| compound | space group | system | theory | vibrational energy ħω of Ar in the fixed host (lowest of three modes) [meV] | vibrational energy ħω of Ar in the fixed host (middle of three modes) [meV] | vibrational energy ħω of Ar in the fixed host (highest of three modes) [meV] |
|---|---|---|---|---|---|---|
| Ti5Si3 | P63/mcm | Ar trapped at a vacancy of Si, Ar next to 8 Ti | r²SCAN | 8 | 20 | 22 |